{"formula": "gaseous ZnMe2(NCMe)", "case": "name: (acetonitrile)dimethylzinc", "xc": "binary-encounter-Bethe (BEB) theory on G0W0 levels//ωB97X-D3(BJ)", "remark": "this method missed its lab check", "maximum total electron ionization cross section σ_max [Å²]": 16.5}
{"formula": "4H-SiC(000-1) slab whose top C atoms each carry one H, after adsorbing 1.0 HCl per nm²", "case": "A = 0.98 nm² per surface cell", "xc": "r2SCAN+rVV10", "remark": "a rebuilt layer, which a real surface needn't reach; on the hexagonally stacked one of this polytype's two terraces", "initial mean Bader charge of surface Si later bonded to 1 added Cl [e]": 2.91, "post-modification mean Bader charge of surface Si bound to 1 added Cl [e]": 2.89, "pre-modification average Si–C back-bond distance (bonds that remain unbroken) at surface Si sites that bind 1 added Cl [angstrom]": 1.873, "d_bb(Si–C), mean over intact back bonds, after modification, surface Si bonded to 1 added Cl [angstrom]": 1.885}
{"formula": "P-covered (5.1 atoms/nm²), Co/Si-terminated CoSi(100) surface with one H adatom added", "case": "lateral cell area: 1.56 nm²", "xc": "rev-vdW-DF2", "remark": "this method missed its lab check on clean surfaces", "formation energy referenced to gas-phase H2 [eV]": -0.19}
{"formula": "the second transition state in the aqueous cleavage of the Si-N bond of Si(NH2)3-NH2 (a cluster model of silicon nitride) by H3PO4", "case": "4 further explicit waters, etchant at 1 mol/L, associative path; at this point: 3 H transfers", "xc": "B3LYP-D4/C-PCM", "Si–N_LG distance (LG: leaving group) [angstrom]": 1.718, "imaginary frequency (absolute value) [cm-1]": 330}